Computed values

crystal  space group  case  theory  atomic volume [Å^3/atom]
Ta2Pd  I4/mcm, tetragonal  -  optB88-vdW  17.5
TiTaS  P4/nmm, tetragonal  -  r²SCAN+D3(BJ)  16.4
Sn2H3Br  Cmcm  -  DFT (LDA)  17.1
VTi2SiC4  P3m1, trigonal  -  DFT (PBEsol)  11.8
Zn4SSe2Te  P3m1  -  Stillinger-Weber (force field)  23.7
ordered Ta0.5Nb0.5PtZn4  C2/m, monoclinic  -  hybrid DFT (HSE06)  15.1
Ba3ZrTi2O9  P-3m1  -  SevenNet-0 (machine-learned potential)  13.8
niobium subnitride  P42/mnm, tetragonal  -  PET-OMAD-S (machine-learned potential)  13.4
AgHg2GaTe4  I-42m, tetragonal  -  DFT (PBEsol)  32.1
Ru5Ge  P2/m, monoclinic  uniaxial strain ∥ [010]: -1%  hybrid DFT (HSE06)  13.5
CdGeBr4  C2/m  -  r²SCAN+rVV10  29.0
Cs2BaCl4  I4/mmm, tetragonal  -  PBE0  44.9